Within r2SCAN+rVV10, the band of the antisymmetric Hf-O stretch of OH bonded to two Hf (mixed with the Hf-F stretch of F bonded to Hf and W; one mode per cell) at the reacting site after the step O-H* + WF6 → O-WF5* + HF on HfO₂(-111) (monoclinic, hydroxylated, terminal OH 2.3/nm², bridging OH 2.3/nm²) (slab model with a cell area of 1.3 nm²) (remark: other bonds also changed, which the equation doesn't show; the product may have lower forms; less sure, as it couples to atoms that were held) is found to have a share of the named motion in the band of 35 %. The band of the skeletal bend at CH bonded to two C and Mg (mixed with the bend of CH bonded to two C and Mg; the higher in wavenumber of 2 such; 2 modes per cell) at the reacting site after the step O-SiMe3* + MgCp2 → O-Mg(C5H5)* + Si(C5H5)Me3 (earlier: SiMe3(NMe2) binds at O-H and loses NMe2 as HNMe2) on α-cristobalite SiO2(101) with 4.9 single silanols per nm² (1.6 nm² cell) was studied in DFT-PBEsol (remark: not checked against measurements; the product may have lower forms; rough, from few k-points), where its infrared intensity (per cell, summed over both in-plane directions) equals 6.9 km/mol. Within rev-vdW-DF2, atomic F adsorbed on Ru/Si-terminated CsCl-type RuSi(110) precovered with 14.4 Ru per nm² (periodic surface cell of 0.97 square nanometres) (remark: this method missed its lab check on clean surfaces; the surface itself rearranges; the program warned about an electronic state) is found to have an adsorption energy (negative if bound) of -4.93 eV and a change in adsorption energy from the clean surface (positive if weaker) of -0.22 eV. the aqueous equilibrium [Ba(OH)(H2O)7]⁺ ⇌ [Ba(OH)2(H2O)6] + H⁺ was studied in r2SCAN-D4/SMD//B3LYP-D4 with no outer waters and a literature proton hydration energy (remark: the same calculation in ωB97M-V/SMD missed its lab check; the method's mean absolute error on like measurements is 4.0 log units), where its pKa at 25 °C equals 15.5. Within r2SCAN on r2SCAN+rVV10 geometries, a C atom (in C5H5; bonded to H and 2 C, and to Cu of the surface; one of 5 alike) of reacted LaCp3 (split into C10H10La (on Cu) and C5H5 (on Cu)) on adsorbate-free Cu (111) facet (surface concentration Γ = 1.14 nm⁻²) (remark: other products may be lower) is found to have a Bader charge of C (ground state) of -0.12 e, a Bader charge of C (with the core hole, counting its charge) of -1.24 e, an adsorbate's gain of Bader electrons with the core hole (which overstates the charge transfer) of 0.70 and a range of the initial-state C 1s shifts over the like atoms (highest less lowest) of 0.19 eV. gaseous Rh(C2H4)2(SiH3)2(acac) (acac: acetylacetonate) was studied in ωB97X-D3(BJ), where its dipole moment equals 3.02 D. Within DFT-PBEsol, Fe on Al's site in zinc-blende AlP in F-43m (neutral, 5 unpaired electrons) is found to have an on-site force constant of Fe (in any direction) of 9.9 eV/Å². Within RPBE, an unsaturated bond on a Ga atom bonded to three N atoms, close to the interface of SiO₂ on the polar faces of GaN (0.7 Å into the GaN from interface 1, the Ga face, (0001), of GaN against SiO2, total charge 0, reaction: among the atoms of Ga-H + H′2, a step that breaks Ga-O, Ga-H and H-H and forms Ga-H and H-H) (remark: one path at one site in one model; not checked against measurements) is found to have an energy of the initial state relative to the neutral passivated site alone and H2 in the gas of 0.28 eV.